Computed values

compound  space group  system  functional  remark  surface formation energy [J/m²]
YAg3Sc2S6  P31m  (2-1-11) surface  r²SCAN  -  0.4
ScNiAl  P-62m  (10-11) surface, no spin  r²SCAN  -  1.8
Sc$_4$P$_3$  I$\bar{4}$3d  (321) facet  r²SCAN  -  1.4
K3WAsSe3  Pnma  (011) surface  r²SCAN  -  0.2
CsSc2Si2Te2  P-3m1  (0001) surface  r²SCAN  -  0.4
Ru$_2$NaK$_3$O$_8$  C2/c  (001) facet  r²SCAN  -  0.4
TaCoSr$_2$O$_6$  P6$_3$/mmc  (10$\bar{1}$2) facet, treated as non-magnetic  r²SCAN  -  1.9
InRu$_2$Sm$_3$  Cmcm  (131) facet  r2SCAN+rVV10  -  1.3
ordered Ge$_{0.75}$Si$_{0.25}$  P3m1  (11$\bar{2}$0) facet  r2SCAN+rVV10  -  1.3
Ta$_2$BaO$_6$  P4/mmm  (100) facet  r²SCAN  may be polar  1.3
Nb$_4$Ta$_8$N$_{11}$  R$\bar{3}$m  (01$\bar{1}$8) facet  r²SCAN  -  3.0
Ag24BeCa7F48  #8  (001) surface plane  r²SCAN  may be polar  0.3
Cs$_2$TeO$_4$  Pnma  (111) facet  r2SCAN+rVV10  -  0.3
Y$_3$RbS$_4$  R$\bar{3}$m  (0001) facet  r2SCAN+rVV10  -  0.6
Zn$_4$CuNi$_3$  Pmm2  (100) facet, treated as non-magnetic  r²SCAN  -  1.5
WMgN$_2$  R3m  (0001) facet  r2SCAN+rVV10  may be polar  2.9